DFT results

formula  space group  method  magnetization M [μB per atom]
KNaSiF6  P312  r2SCAN meta-GGA  0.00
hexagonal KMg3In2  P6/mmm  r2SCAN meta-GGA  0.00
WO2Br2  Cc  r2SCAN+D4  0.00
orthorhombic Li4Zn5Si3  Pmm2  r2SCAN+rVV10  0.00